DFT results

According to hybrid DFT (HSE06), the (11-20) facet of alpha-Zr₂N₂S (slab thickness = 5.4 Å) has an EA of 2.83 eV.
According to DFT-PBEsol, the (010) facet of monoclinic trilithium tantalate in C2/m (slab thickness = 7.6 Å) has an EA of 4.98 eV.
At the DFT-PBEsol level, the (010) facet of monoclinic SrCaO₄ in C2/m (slab thickness = 7.1 Å) shows an EA of 1.70 eV.
According to DFT (r2SCAN), a (010)-oriented slab of MgCdZn₃Te₅ (ca. 9 Å thick, in the ordered crystal's own setting) has an EA of 3.19 eV.
At the rMS-RPBEl level, a sulfur substitutional on iodine in a sheet of Au₂BrI (1-in-9 replacement) (remark: doubtful) shows an EA of 4.69 eV.
According to HSE12, the neutral selenium vacancy (next to 1 Hf and 2 Zr) in a sheet of Hf₂ZrS₄Se₂ (cell size N_atoms = 27) has an EA of 4.61 eV.
At the HSE06+D3(BJ) level, an ultrathin sheet of monoclinic W₂Mo₃S₂Se₈ in Cm (2-layer) (remark: doubtful) shows an EA of 3.83 eV.
At the HLE17 level, the (010) facet of orthorhombic InAl₂As₃ in Pmn2₁ (slab thickness = 12.4 Å) shows an EA of 4.39 eV.